Computed values

Mg5VO6 in C2/m / r2SCAN meta-GGA / formation energy: -2.83 eV/atom
Rb2NaAlH6 in Fm-3m / LAK / formation energy: -0.37 eV/atom
V2Ir3 in I4/mmm / r2SCAN meta-GGA / formation energy: -0.29 eV/atom
SrTiPt2In in I-4m2 / DFT (PBEsol) / formation energy: -0.68 eV/atom
Ca2AuN in R3m / PET-MAD-S 1.6 (machine-learned potential) / formation energy: -0.89 eV/atom
Ti4CN3 in R-3m / HSE06 hybrid DFT (remark: doubtful: it includes the strain energy of another functional's geometry) / formation energy: -1.66 eV/atom
Mg5Hg3S8 in P3m1 / DFT (PBEsol) / formation energy: -0.96 eV/atom
LaPt4Pd in P-6m2 / PET-MAD-S 1.6 (machine-learned potential) / formation energy: -0.82 eV/atom
BiSbTe3 in P21/m / BLYP+D3 / formation energy: -0.13 eV/atom
RbAcTe2 in P63/mmc / PBEsol+SOC (remark: doubtful: it includes the strain energy of another functional's geometry) / formation energy: -1.42 eV/atom
BaGe2 in R-3m / DFT (PBEsol) / formation energy: -0.45 eV/atom
In4AlAs3Sb2 in R3m / AM05 (remark: doubtful: it includes the strain energy of another functional's geometry) / formation energy: -0.14 eV/atom
CsZnAs in P63/mmc / r2SCAN meta-GGA / formation energy: -0.56 eV/atom
KNa2CdH5 in Immm / r2SCAN+D4 / formation energy: -0.17 eV/atom
Cu2InAlSe4 in I-4 / PET-OMat-S (machine-learned potential) / formation energy: -0.53 eV/atom
ZrIrAuZn in I-4m2 / r2SCAN+D3(BJ) / formation energy: -0.56 eV/atom